{"compound": "chlorinated monoclinic HfO2(-111) surface with 2.3 terminal and 6.9 bridging Cl atoms per nm²", "system": "reaction Cl* + RuO4 → RuO4Cl* (bound by one of its O in the place of that Cl), supercell area of 1.31 nm²", "method": "HSE06-D3(BJ)//r2SCAN+rVV10", "remark": "not checked against measurements; includes the strain of a crowded layer", "reaction energy (from the separated reactants to the adsorbed products) [eV]": 0.65}
{"compound": "bare TiN(100)", "system": "reaction [C6H5N]H* + Mn(iPr-amd)2 → [C6H5N]Mn(iPr-amd)* + HiPr-amd (Mn(iPr-amd)2 = bis(N,N'-diisopropylacetamidinato)manganese) at a full inhibitor layer of aniline (bound by aniline → C6H6N* + ½ H2; 4.5 per nm²), less one molecule per cell,, 1.78 nm² cell, gas at 10 Pa", "method": "transition-state theory on optB88-vdW//r2SCAN+rVV10", "remark": "not checked against measurements; a higher saddle may lie on the way; an unconfirmed saddle; the separated products may be too high; with estimated vibrations", "log10 of the net rate per site in s⁻¹, ignoring competing reactions (150 °C)": -26.0, "log10 of the net rate per site in s⁻¹, ignoring competing reactions (250 °C)": -22.0, "log10 of the net rate per site in s⁻¹, ignoring competing reactions (350 °C)": -19.2}
{"compound": "(101) face of α-cristobalite (SiO2) bearing 4.9 silicon–hydrogen bonds per square nanometer", "system": "reaction Si-H* + HfCp(NMe2)3 → Si-NMe2* + HfH(C5H5)(NMe2)2 (HfCp(NMe2)3 = (cyclopentadienyl)tris(dimethylamido)hafnium), supercell area of 1.63 nm²", "method": "r2SCAN+rVV10", "Bader charge of the reacting Si atom at the transition state [e]": 3.29, "Bader charge of the reacting H atom at the transition state [e]": -0.57, "Bader charge of the reacting Hf atom at the transition state [e]": 2.32, "Bader charge of the reacting N atom at the transition state [e]": -1.49}
{"compound": "bare W(110) surface", "system": "reaction Mo(cht)(CO)3 → Mo(cht)(CO)2* + CO* (Mo(cht)(CO)3 = tricarbonyl(cycloheptatriene)molybdenum) at a full inhibitor layer of butylphosphonic acid (bound by BuPO3H2 → PC4H10O3* + ½ H2; 5.4 per nm²), less one molecule per cell,, supercell area of 1.48 nm²", "method": "optB88-vdW//r2SCAN+rVV10", "remark": "not checked against measurements; a spectator ligand has slipped on or left its metal; the reference layer relaxed to a lower form", "reaction energy (from the separated reactants to the adsorbed products) [eV]": -0.13}